{"compound": "RuPt4Pd(110)", "space_group": "P4/mmm", "system": "3.9 Å thin film", "method": "optB88-vdW", "remark": "doubtful", "density of states within about 0.2 eV of the Fermi level [states/eV per atom]": 1.427}
{"compound": "Hf5C4N", "space_group": "C2/m", "method": "r2SCAN", "density of states within about 0.2 eV of the Fermi level [states/eV per atom]": 0.141}
{"compound": "Ba6Mg2In", "space_group": "Fmmm", "system": "(110) surface, 11.2 Å film", "method": "PBEsol", "density of states within about 0.2 eV of the Fermi level [states/eV per atom]": 1.136}
{"compound": "Co4Ga3Ge(110)", "space_group": "P4/mmm", "system": "10.0 Å thin film", "method": "r2SCAN", "remark": "doubtful", "density of states within about 0.2 eV of the Fermi level [states/eV per atom]": 0.389, "spin polarisation near the Fermi level [%]": -26.46, "largest spin moment on one atom [μB]": 1.183}
{"compound": "Y4Rh2Au", "system": "(10-11) surface slab, thickness t ≈ 12 Å (ordered-cell indices)", "method": "PBEsol", "density of states within about 0.2 eV of the Fermi level [states/eV per atom]": 0.776}
{"compound": "Pd2Sn3", "space_group": "P63/mmc", "system": "(0001) surface, 13.0 Å film", "method": "r2SCAN", "remark": "doubtful", "density of states within about 0.2 eV of the Fermi level [states/eV per atom]": 0.443}
{"compound": "Ba3Ga2(110)", "space_group": "C2/c", "system": "6.1 Å thin film", "method": "r2SCAN", "density of states within about 0.2 eV of the Fermi level [states/eV per atom]": 0.911}
{"compound": "ZrNiSi2(001)", "space_group": "Cmcm", "system": "13.4 Å thin film", "method": "r2SCAN", "density of states within about 0.2 eV of the Fermi level [states/eV per atom]": 0.299}
{"compound": "Sc5TiAs6(010)", "space_group": "C2/m", "system": "17.0 Å thin film", "method": "r2SCAN+SOC", "density of states within about 0.2 eV of the Fermi level [states/eV per atom]": 0.255}
{"compound": "PdPb2(100)", "space_group": "I4/mcm", "system": "17.2 Å thin film", "method": "PBEsol", "density of states within about 0.2 eV of the Fermi level [states/eV per atom]": 0.515}
{"compound": "BaPtAuBi2", "space_group": "P21/m", "system": "(100) surface, 10.0 Å film", "method": "BLYP", "density of states within about 0.2 eV of the Fermi level [states/eV per atom]": 0.450}
{"compound": "PtCu3", "space_group": "P6_3/mmc", "method": "r2SCAN+SOC", "density of states within about 0.2 eV of the Fermi level [states/eV per atom]": 0.353}